Computed values

| Compound | Case | Method | Remark | Result |
|---|---|---|---|---|
| Si-C cleavage by HF2⁻(aq) in Si(OH)3-CH2SiH3 (cluster model for SiC or SiCO) | no further explicit waters, etchant at 1 mol/L, associative path | ωB97M-V/C-PCM//B3LYP-D4 | this method missed its lab check; the change with temperature is unreliable; B3LYP-D4 and ωB97M-V disagree, so the saddle may be misplaced; with so few waters the separated reactants lie too high, so the etchant seems too reactive | log10 of the Eyring rate per bond in s⁻¹ (80 °C, 1 mol/L of etchant) -6.2 |
| the aqueous cleavage of the Si-C bond of Si(OH)3-CH2SiH3 (a cluster model of SiC or SiCO) by acid hydrolysis with H3O⁺ | 2 further explicit waters, etchant at 1 mol/L, dissociative path | r2SCAN-D4/SMD//B3LYP-D4 | this method missed its lab check; the change with temperature is unreliable; probably too high, as the hydronium must stay beside the bond | log10 of the Eyring rate per bond in s⁻¹ (80 °C, 1 mol/L of etchant) -8.6; log10 of the Eyring rate per bond in s⁻¹ (160 °C, 1 mol/L of etchant) -6.3 |
| the aqueous cleavage of the Al-O bond of Al(OH)2(H2O)-OAl(OH)2(H2O) (a cluster model of Al2O3) by HO2⁻ (keeping its O-O bond) | 3 further explicit waters, etchant at 1 mol/L, a path on which the metal first binds the new group | ωB97M-V/C-PCM//B3LYP-D4 | this method missed its lab check; the change with temperature is unreliable; the metal has fewer neighbors than in many solids, so may react far more easily than its film; the metal may hold too few waters; ωB97M-V's barriers on metals are below measured ones; forms with a further bridge, which can be much lower, were left out | log10 of the Eyring rate per bond in s⁻¹ (80 °C, 1 mol/L of etchant) 4.4 |
| aqueous Si–N bond cleavage in Si(NHSiH3)2(OH)-NHSiH3 (Si3N4 cluster model) by H2O with the assistance of H2SO4 | 3 further explicit waters, etchant at 1 mol/L, its parts already together, associative path | LC-ωPBE-D3(BJ)/SMD//B3LYP-D4 | this method missed its lab check; the change with temperature is unreliable; ωB97M-V's Si-N barriers are far below those from measured etch rates | log10 of the Eyring rate per bond in s⁻¹ (80 °C, 1 mol/L of preassociated etchant) 6.8; log10 of the Eyring rate per bond in s⁻¹ (160 °C, 1 mol/L of preassociated etchant) 6.2 |
| Si–Si cleavage step in silicon wet etching by aqueous OH⁻ with N(CH3)4⁺ (cluster model Si(SiH3)F2-SiH3) | 3 further explicit waters, etchant at 1 mol/L, its parts already together, associative path | r2SCAN-D4/SMD//B3LYP-D4 | this method missed its lab check; the change with temperature is unreliable | log10 of the Eyring rate per bond in s⁻¹ (80 °C, 1 mol/L of preassociated etchant) 6.5 |
| oxidative attack of aqueous HO2⁻ on the Si–Ge bond of the SiH(SiH3)2–GeH3 cluster model of SiGe | 3 further explicit waters, etchant at 1 mol/L, multistep oxidation | LC-ωPBE-D3(BJ)/SMD//B3LYP-D4 | this method missed its lab check; the change with temperature is unreliable; ωB97M-V's barriers for Ge and SiGe are far above those from measured etch rates | log10 of the Eyring rate per bond in s⁻¹ (80 °C, 1 mol/L of etchant) 0.6 |
| the aqueous cleavage of the Hf-N bond of Hf(OH)3-NH2 (a cluster model of the oxidised surface of a nitride of Hf) by HCl | 3 further explicit waters, etchant at 1 mol/L, its parts already together, a path on which the metal first binds the new group | r2SCAN-D4/SMD//B3LYP-D4 | this method missed its lab check; the change with temperature is unreliable; the metal has fewer neighbors than in many solids, so may react far more easily than its film; the metal may hold too few waters; ωB97M-V's barriers on metals are below measured ones | log10 of the Eyring rate per bond in s⁻¹ (80 °C, 1 mol/L of preassociated etchant) 3.9 |
| aqueous cleavage of the Si-N bond of Si(NH2)3-NH2 (a cluster model of silicon nitride) by water (helped by NH4⁺) | 3 further explicit waters, etchant at 1 mol/L, associative path | r2SCAN-D4/SMD//B3LYP-D4 | this method missed its lab check; the change with temperature is unreliable; ωB97M-V's Si-N barriers are far below those from measured etch rates | log10 of the Eyring rate per bond in s⁻¹ (80 °C, 1 mol/L of etchant) 6.2 |
| aqueous cleavage of the Ti-N bond of Ti(OOH)(OH)2-NHTi(OH)3 (a cluster model of titanium nitride in peroxide) by H3PO4 | 3 further explicit waters, etchant at 1 mol/L, a path on which the metal first binds the new group | LC-ωPBE-D3(BJ)/SMD//B3LYP-D4 | this method missed its lab check; the change with temperature is unreliable; the metal has fewer neighbors than in many solids, so may react far more easily than its film; the metal may hold too few waters; ωB97M-V's barriers on metals are below measured ones; forms with a further bridge, which can be much lower, were left out | log10 of the Eyring rate per bond in s⁻¹ (80 °C, 1 mol/L of etchant) 7.5; log10 of the Eyring rate per bond in s⁻¹ (160 °C, 1 mol/L of etchant) 6.5 |
| hydrolytic cleavage of the germanium–silicon bond of the SiGe model compound GeH2(OH)-SiH3 by H2O in an aqueous medium | 3 further explicit waters, in pure water, direct path with no adduct | PBE0-D3(BJ)/SMD//B3LYP-D4 | this method missed its lab check; the change with temperature is unreliable; ωB97M-V's barriers for Ge and SiGe are far above those from measured etch rates | log10 of the Eyring rate per bond in s⁻¹ (80 °C, in pure water) -12.3; log10 of the Eyring rate per bond in s⁻¹ (160 °C, in pure water) -9.1 |
| Si-O scission by HF2⁻ (aqueous, HSQ cluster model SiH2(OH)-OSiH3) | 3 further explicit waters, etchant at 1 mol/L, associative path | r2SCAN-D4/SMD//B3LYP-D4 | this method missed its lab check; the change with temperature is unreliable | log10 of the Eyring rate per bond in s⁻¹ (80 °C, 1 mol/L of etchant) 5.5 |
| aqueous cleavage of the Si-Si bond of SiH3-SiH3 (a cluster model of silicon) by water (helped by HF) | 3 further explicit waters, etchant at 1 mol/L, direct path with no adduct | DLPNO-CCSD(T)/CBS//B3LYP-D4 plus ωB97M-V/SMD solvation | this method missed its lab check; the change with temperature is unreliable | log10 of the Eyring rate per bond in s⁻¹ (80 °C, 1 mol/L of etchant) -11.1 |
| Si-Si bond cleavage in Si(OH)3-SiH3 (a cluster model of silicon) by F⁻ in aqueous solution | no further explicit waters, etchant at 1 mol/L, associative path | LC-ωPBE-D3(BJ)/SMD//B3LYP-D4 | this method missed its lab check; the change with temperature is unreliable; with so few waters the separated reactants lie too high, so the etchant seems too reactive | log10 of the Eyring rate per bond in s⁻¹ (80 °C, 1 mol/L of etchant) 9.3 |
| the aqueous cleavage of the Si-O bond of Si(OSiH3)2F-OSiH3 (a cluster model of SiO2) by water (helped by NH4⁺) | 3 further explicit waters, etchant at 1 mol/L, associative path | PBE0-D3(BJ)/SMD//B3LYP-D4 | this method missed its lab check; the change with temperature is unreliable | log10 of the Eyring rate per bond in s⁻¹ (80 °C, 1 mol/L of etchant) 1.2 |
| the aqueous cleavage of the Si-O bond of Si(OH)F2-OSiH3 (a cluster model of SiO2) by HF2⁻ | 4 further explicit waters, etchant at 1 mol/L, associative path | r2SCAN-D4/SMD//B3LYP-D4 | this method missed its lab check; the change with temperature is unreliable | log10 of the Eyring rate per bond in s⁻¹ (80 °C, 1 mol/L of etchant) 8.0 |
| aqueous cleavage of the Si-Cl bond of Si(OSiH3)3-Cl (a cluster model of SiO2 with leftover Cl) by F⁻ | 3 further explicit waters, etchant at 1 mol/L, associative path | LC-ωPBE-D3(BJ)/SMD//B3LYP-D4 | this method missed its lab check; the change with temperature is unreliable; rough, as its top isn't a saddle | log10 of the Eyring rate per bond in s⁻¹ (80 °C, 1 mol/L of etchant) 3.8 |
| reaction in which NH2O⁻ cleaves the B–O bond of the borosilicate glass model fragment B(OH)2-OSi(OH)3 in an aqueous medium | 3 further explicit waters, etchant at 1 mol/L, associative path | r2SCAN-D4/SMD//B3LYP-D4 | this method missed its lab check; the change with temperature is unreliable | log10 of the Eyring rate per bond in s⁻¹ (80 °C, 1 mol/L of etchant) 6.4 |
| the aqueous cleavage of the Ga-P bond of Ga(OH)2(H2O)-PH2 (a cluster model of GaP) by HF2⁻ | 3 further explicit waters, etchant at 1 mol/L, a path on which the metal first binds the new group | r2SCAN-D4/SMD//B3LYP-D4 | this method missed its lab check; the change with temperature is unreliable; the metal has fewer neighbors than in many solids, so may react far more easily than its film; the metal may hold too few waters; ωB97M-V's barriers on metals are below measured ones | log10 of the Eyring rate per bond in s⁻¹ (80 °C, 1 mol/L of etchant) 3.1 |
| aqueous cleavage of the In-O bond of [In(OH)3-OSi(OH)3]⁻ (a cluster model of a silicate of In) by HF with H3O⁺ | 3 further explicit waters, etchant at 1 mol/L, its parts already together, a path on which the metal first binds the new group | r2SCAN-D4/SMD//B3LYP-D4 | this method missed its lab check; the change with temperature is unreliable; the metal has fewer neighbors than in many solids, so may react far more easily than its film; the metal may hold too few waters; ωB97M-V's barriers on metals are below measured ones; forms with a further bridge, which can be much lower, were left out | log10 of the Eyring rate per bond in s⁻¹ (80 °C, 1 mol/L of preassociated etchant) 7.7 |
| the aqueous cleavage of the P-O bond of PO(OH)2-OPO(OH)2 (a cluster model of phosphosilicate glass) by HF | 3 further explicit waters, etchant at 1 mol/L, associative path | PBE0-D3(BJ)/SMD//B3LYP-D4 | this method missed its lab check; the change with temperature is unreliable | log10 of the Eyring rate per bond in s⁻¹ (80 °C, 1 mol/L of etchant) -0.4 |
| aqueous oxidation of the Si-Si bond of SiH(OSiH3)2-SiH3 (a cluster model of silicon's native oxide) by H2O2 | 3 further explicit waters, etchant at 1 mol/L, multistep oxidation | ωB97M-V/C-PCM//B3LYP-D4 | this method missed its lab check; the change with temperature is unreliable | log10 of the Eyring rate per bond in s⁻¹ (80 °C, 1 mol/L of etchant) -5.2 |
| the aqueous oxidation of the Si-Sn bond of SiH2(OH)-SnH3 (a cluster model of SiGeSn) by HO2⁻ | 3 further explicit waters, etchant at 1 mol/L, multistep oxidation | LC-ωPBE-D3(BJ)/SMD//B3LYP-D4 | this method missed its lab check; the change with temperature is unreliable | log10 of the Eyring rate per bond in s⁻¹ (80 °C, 1 mol/L of etchant) 4.7 |
| breaking of the Si-N bond by NH2O⁻(aq) in SiN_x modeled as the cluster Si(NHSiH3)2(OH)-NHSiH3 | 3 further explicit waters, etchant at 1 mol/L, associative path | ωB97M-V/C-PCM//B3LYP-D4 | this method missed its lab check; the change with temperature is unreliable; ωB97M-V's Si-N barriers are far below those from measured etch rates | log10 of the Eyring rate per bond in s⁻¹ (80 °C, 1 mol/L of etchant) 4.5 |
| Ga–N bond cleavage in GaCl2(H2O)-NH2 (a cluster model of GaN) by OH⁻ in aqueous solution | 3 further explicit waters, etchant at 1 mol/L, hydrolysis | ωB97M-V/C-PCM//B3LYP-D4 | this method missed its lab check; the change with temperature is unreliable; the metal has fewer neighbors than in many solids, so may react far more easily than its film; the metal may hold too few waters; ωB97M-V's barriers on metals are below measured ones | log10 of the Eyring rate per bond in s⁻¹ (80 °C, 1 mol/L of etchant) 8.9 |